Na2ZnSiO4 [#20] by DFT (r2SCAN) => formation energy -2.37 eV/atom
GaSBr [Pmmn], -3.6% uniaxial strain along [010] by DFT (r2SCAN) => theoretical band gap 1.58 eV
PtCo3SiS2 [#166] by RPBE => density of states within about 0.2 eV of the Fermi level 0.697 states/eV per atom, spin polarisation near the Fermi level -4.68 %, largest spin moment on one atom 0.763 μB
Al-Cu compound AlCu [#187], -2% uniaxial strain along [1-100] by MACE-MPA-0 (machine-learned potential) => energy relative to the unstrained cell 2.176 meV/atom, uniaxial stress, positive in tension -2.620 GPa
Ti-Co-Ag compound TiCo2Ag [#123] by DFT (PBEsol) => density 8.994 g/cm³, mean distance to the nearest neighbour 2.575 Å, lattice constant a 3.831 Å, lattice constant c 3.442 Å, mean distance from the Ag site to its 8 nearest neighbours 2.575 Å
zinc blende SnGe by revTPSS => volume 28.9 Å³/atom
δ-NbN by DFT (r2SCAN) => density 8.273 g/cm³, mean distance to the nearest neighbour 2.206 Å, lattice constant a 4.411 Å, shortest distance from Nb to another atom 2.206 Å [expt.: density = 8.4 g/cm³ (NaCl type), a = 4.37 Å (NaCl type)]
LiF (lithium fluoride), -0.5% biaxial strain in the (001) plane by HSE06@PBE => theoretical band gap 11.08 eV [expt.: unstrained LiF (Fm-3m): band gap = 13.6 eV (direct, at zone centre)]